Computed values

formula & space group & case & method & remark & result \\
\hline
Ca2MnO4 & I41/acd & (101) surface, ending in O over CaO and Mn & r²SCAN+U & - & position of filled surface states above the valence band edge 0.56 eV; isotropic surface stress f (tensile positive) 0.5 N/m \\
(101)-oriented tetragonal ZrOS surface & - & S termination above O, from the bulk band edges & HSE06 & - & electron affinity χ 5.14 eV \\
(100)-oriented Ca3 Mg1 Pd3 surface & Cmcm, orthorhombic & Ca3 Mg1 Pd3 termination above Ca3 Mg1 Pd3 & r2SCAN & - & isotropic surface stress f (tensile positive) 0.7 N/m \\
As2 Se6 Te1 & C2/m, monoclinic & - & r²SCAN+rVV10 & - & basal spacing of the crystal 6.12 Å; minimum interatomic separation between neighbouring layers 3.41 Å \\
(100)-oriented C$_{4}$H$_{14}$F$_{2}$N$_{2}$O$_{10}$P$_{2}$U$_{2}$ surface & P$\bar{1}$, triclinic & O termination above a half-occupied layer of F and H, from the bulk band edges & r²SCAN+rVV10 & - & ionization potential 7.77 eV \\
(001)-oriented Rh1 Y3 surface & Pnma, orthorhombic & Rh termination above Y & r2SCAN & - & E$_{vac}$ − E$_{F}$ 3.26 eV \\
Be1 Hg1 S2 & Pna2$_{1}$, orthorhombic & electron self-trapping & r2SCAN & no self-trapped carrier was found & trapping energy 0.00 eV \\
Ca4 P8 Sr1 & C2/m, monoclinic & silicon-for-phosphorus substitution (Si$_{\mathrm{P}}$), lattice site 4i, frac. coords [0.45, 0, 0.34] & r²SCAN with HSE06 band edges & further charges may be stable & (+/-) transition level above the valence band 0.12 eV; (+/-) transition level below the conduction band 1.75 eV \\
CaRh$_{0.25}$Sn$_{0.75}$O$_{3}$ & Pnma, orthorhombic & random substitutional alloy & HSE06 & - & theoretical bandgap 1.37 eV \\
(10$\bar{1}$0)-oriented As1 Rh1 Sc1 surface & P$\bar{6}$2m, hexagonal & Rh termination above As and, on the other side, As1 Rh1 Sc1 termination above Rh & r2SCAN & - & average surface formation energy 1.54 J/m²; mean direction-averaged surface stress (tensile positive) 2.5 N/m \\
Ge1 Ni2 Ti1 & Fm$\bar{3}$m, cubic & neutral vacant germanium site (Va$_{\mathrm{Ge}}$), Ge-rich chemical potentials & r2SCAN & ends as Ni on Ge's site beside a vacancy of Ni & defect formation enthalpy ΔH$_{f}$ 0.80 eV \\
Al2 Ca3 Ge2 & Immm, orthorhombic & neutral vacant germanium site (Va$_{\mathrm{Ge}}$), Ge-rich chemical potentials & r2SCAN & - & defect formation enthalpy ΔH$_{f}$ 2.93 eV \\
(110)-oriented Be1 Se1 surface & P4$_{2}$/mnm, tetragonal & a half-occupied layer of Be$_{2}$Se$_{2}$ termination above Be, from the bulk band edges & r2SCAN & - & ionization potential 6.16 eV \\
alpha-La$_{2}$WO$_{6}$ & - & hydrogen interstitial (H$_{\mathrm{i}}$) & r²SCAN with HSE06 band edges & - & ZPL energy for hole capture by the 0 charge state 3.50 eV; lattice relaxation energy for hole capture by the 0 charge state 0.97 eV; average vibrational quantum for hole capture by a center of charge 0 73 meV; lower bound on the Huang–Rhys factor S for hole capture in charge state 0 13.2; classical hole capture barrier from the configuration coordinate diagram (initial charge 0) 1.66 eV; PL peak position for radiative hole capture by the 0 charge state 2.53 eV \\
In2 S1 Se2 & C2/m, monoclinic & tin-for-indium substitution (Sn$_{\mathrm{In}}$), 4i site, fractional coordinates 0.12, 0, 0.44, growth regime where this defect forms most readily & r²SCAN+rVV10 with HSE06 band edges & The perfect crystal gains by a distortion that a defect or a carrier set off in another calculation, so it is probably unstable at 0 K, and these numbers are for the undistorted form & E$_{f}$(q = +1, E$_{F}$ = E$_{VBM}$) -0.91 eV; E$_{f}$(q = -1, E$_{F}$ = E$_{VBM}$) 2.01 eV \\
Al3 Ge2 O14 Sb1 Sr3 & P321, trigonal & nitrogen-for-oxygen substitution (N$_{\mathrm{O}}$), at (x, y, z) = (0.16, 0.7, 0.33), Wyckoff 6g & r²SCAN with HSE06 band edges & - & acceptor ionization energy (0/-) 2.59 eV; (0/-) acceptor level below the conduction band 2.88 eV \\
1T-ZrSe$_{2}$ & P$\bar{3}$m1, trigonal & - & r²SCAN+rVV10 with HSE06 band edges & - & n-type pinning energy below the conduction band minimum -1.15 eV \\
Mg2Si2AsP3 & C2 & V on Mg's site, in the growth that favours it most & r²SCAN with HSE06 band edges & - & formation energy with the Fermi level at midgap 1.46 eV \\
B4 Nb3 & Immm, orthorhombic & Si in dilute solid solution & r2SCAN & it replaces B; with a chemical potential of -0.75 eV for the replaced atom & enthalpy of solution from the pure element 1.00 eV \\
Bi3P & R3m & - & r²SCAN+rVV10 & - & first-neighbor distance r(Bi–P) 2.78 Å; d$_{NN}$(Bi–Bi) 3.02 Å \\
(310)-oriented Ba3 Bi4 O12 surface & Im$\bar{3}$m, cubic & a half-occupied layer of O termination above 2 O and Ba$_{2}$Bi$_{2}$O$_{2}$ & r2SCAN & - & E$_{vac}$ − E$_{F}$ 5.58 eV \\
cubic BaBiO3 & Fm-3m & (211) surface, ending in half a plane of O over BaBiO & r2SCAN & - & change in distance of the outermost O atoms from the slab midplane on relaxation -0.52 Å \\
(001)-oriented Pr2 Tl1 surface & Pmmn, orthorhombic & 2 Pr termination above Pr & r2SCAN & - & E$_{vac}$ − E$_{F}$ 2.80 eV \\
Mo1 O6 Te1 Zn1 & P2$_{1}$2$_{1}$2, orthorhombic & niobium-for-molybdenum substitution (Nb$_{\mathrm{Mo}}$) & HSE06 & - & (+/-) transition level above the valence band 1.57 eV; (+/-) transition level below the conduction band 2.56 eV \\